Calculated properties

Q: What does DFT (PBEsol) give for ordered BaSi₀.₂₅Ge₁.₇₅ in R3?
A: The energy of mixing ΔE_mix (reference states: BaSi₂ and BaGe₂, both in space group P4332) is 2.64 meV/atom.